{"formula": "Ni6FeGe", "sg": "No. 123", "case": "Ge_{Ni}^{×} center (next to 4 Ge and 8 Ni), 32-atom simulation cell, with respect to the elemental phases", "xc": "vdW-DF2", "remark": "doubtful: it includes the strain energy of another functional's geometry", "formation enthalpy [eV]": 1.99}